Simulation summary

When Cl-for-Si substitutional defect at the coincidence heterointerface between C54 TiSi2(001) and N-terminated wurtzite AlN(000-1) (one solute atom per 0.79 nm², matched at 4:9 surface cells, rotated by 0.1°, AlN strained by 2.5% and 1.9%, with a the shortest axis and c the longest) is calculated with r²SCAN (remark: not checked against measurements; an idealized interface, with no sites tried inside the AlN; may depend strongly on the coverage; the conductor would break within itself first; the fracture surfaces are metastable; includes a transfer of charge that parted faces wouldn't have), the free-surface segregation energy from a substitutional site in bulk TiSi2 (negative if bound) (solute on the AlN fracture surface) is -1.81 eV.

When Sb in place of Si at the coincidence-lattice heterointerface of C54 TiSi2(001) and a graphene bilayer (area per solute 0.59 nm², surface cells matched 1:4, θ = 0.1°, ε_graphene = -2.8% and -3.4%, a < b < c convention) is calculated with r2SCAN+rVV10 (remark: not checked against measurements; an idealized interface, with no sites tried inside the graphene; the fracture surfaces are metastable), the free-surface segregation energy from a substitutional site in bulk TiSi2 (negative if bound) (solute on the graphene fracture surface) is 2.48 eV.